Simulation summary

With RPBE//r²SCAN+rVV10, we obtain for the etch step (*O)SiF3 + Cl(g) → *O• + SiClF3(g) (Cl• breaking the last Si-O back bond, from the Si side; once the site has reacted with 2 HF) on non-crystalline SiO2 with 4.1 F atoms per square nanometre (four-coordinate silicon site, initial bond distances 1.56, 1.57 and 1.57 Å to fluorine and 1.60 Å to oxygen, 1.45 nm² cell) (remark: r2SCAN+rVV10 missed its lab check on barriers; one patch of a glass that a learned potential made; one site of one small amorphous model; semilocal DFT tends to lower or remove radicals' barriers; the surface is metastable, as it has a lower form) an activation energy from the adsorbed state of 1.21 eV, a reverse activation barrier relative to the adsorbed products of 0.41 eV and a highest overall barrier between any state and a later state, with the desorption step counted of 1.39 eV.
With HSE06-D3(BJ)//r²SCAN+rVV10 with a ωB97M-V cluster correction, we obtain for the etch step (*Si)(*SiH)2SiBr + HBr(g) → (*SiH)2SiBr2 + *SiH (HBr breaking the Si-Si back bond) on Si(110):H (1 H per top Si) (periodic slab with a lateral area of 1.25 nm²) (remark: r2SCAN+rVV10 missed its lab check on barriers) an activation energy from the adsorbed state of 2.48 eV, a transition-state energy relative to the separated reactants of 2.27 eV and a reverse barrier of 2.76 eV.
Calculations on the etch step (*Ge)2Ge(OH)2 + H2O(g) + H2O(g) → (*Ge)Ge(OH)3 + *GeH + H2O(g) (H2O breaking the Ge-Ge back bond, with a second H2O as the proton's relay; once the site has reacted with 1 H2O) on H-terminated Ge(100)-(2×1) (one H per dimer atom) (periodic slab with a lateral area of 1.28 nm²) with HSE06-D3(BJ)//r²SCAN+rVV10 with a ωB97M-V cluster correction (remark: r2SCAN+rVV10 missed its lab check on barriers) yield an activation energy from the adsorbed state of 2.48 eV, a transition-state energy relative to the separated reactants of 1.49 eV and an Ea,rev (from adsorbed products) of 1.62 eV.
With HSE06-D3(BJ)//r²SCAN+rVV10, we obtain for the reaction N-H* + NiCp2 → N-Ni(C5H5)* + CpH (first ligand exchange) on β-Si3N4(0001) with 6.0 NH2 and 6.0 NH per nm² (1.50 nm² cell) (remark: r2SCAN+rVV10 missed its lab check on barriers; a second program differs on some of this step's energies) an activation energy from the adsorbed state of 1.70 eV, a transition-state energy relative to the separated reactants of 1.14 eV, an Ea,rev (from adsorbed products) of 0.71 eV and an energetic span δE, max(Ej − Ei) with state j after state i, desorption included of 1.70 eV.
Calculations on the reaction Cl* + H* → HCl(g) (recombinative desorption) at the two atoms of one dimer (Si-Cl and Si-H) on otherwise H-covered Ge(001)-2×1, with its top layer of Si (2.56 nm² cell) with HSE06-D3(BJ)//r²SCAN+rVV10 with a ωB97M-V cluster correction (remark: r2SCAN+rVV10 missed its lab check on barriers; no saddle was found) yield a reaction barrier of 3.10 eV.